{"formula": "MgO", "sg": "Fm-3m", "case": "Na on Mg's site next to Na on Mg's site, charge -1, spin 1/2, about C2v symmetry, nucleus: Mg with 6 O at 2.07 to 2.19 Å, 4.49 Å from the atom with the most spin, mean of 2 alike", "xc": "DD-PBE0 on HSE06 geometries", "remark": "HSE06, which gave the structure, may spread the hole too far", "magnesium-25 quadrupole coupling constant eQV_zz/h [MHz]": 3.50, "Voronoi atomic spin population ρ [electrons]": 0.001}